Computed values

r2SCAN gives Re3Ir (P63/mmc, no. 194) a ΔHf of -0.24 eV per atom.
r2SCAN gives chalcopyrite ZnGeAs2 a ΔHf of -0.23 eV per atom. In experiments on ZnGeAs2 (I-42d), the formation enthalpy is -73.2 kJ/mol.
r2SCAN gives SrSn2Bi2 (R-3m, no. 166) a ΔHf of -0.37 eV per atom.
optB86b-vdW predicts that Ba8O7 (R-3m) has a ΔHf of -2.55 eV per atom.
r2SCAN gives Al2SnO5 (Cmcm, no. 63) a ΔHf of -2.67 eV per atom.
r2SCAN gives LaYGa2O6 (R3, no. 146) a ΔHf of -2.94 eV per atom.
r2SCANh gives CdSnGeP2Cl2 (P3m1, no. 156) a ΔHf of -0.56 eV per atom.
r2SCAN gives ZrGe2O6 (P-31m, no. 162) a ΔHf of -2.44 eV per atom.
r2SCAN predicts that AlSCl (P213, no. 198) has a ΔHf of -1.47 eV per atom.
r2SCAN gives TbGaH2 (Cmcm) a ΔHf of -0.59 eV per atom.
r2SCAN gives ScZr4C4O (I4/m, no. 87) a ΔHf of -1.46 eV per atom.
LDA gives MnB4 (P21/c, no. 14) a ΔHf of -0.33 eV per atom.
r2SCAN+U predicts that Mo2Si2O7 (P21/c, no. 14) has a ΔHf of -2.56 eV per atom.
r2SCAN gives Li2TiO2 (P31m) a ΔHf of -2.16 eV per atom.
r2SCAN gives TeSe (P1) a ΔHf of -0.01 eV per atom.
r2SCANh predicts that CdGa4ON4 (R3m, no. 160) has a ΔHf of -0.76 eV per atom.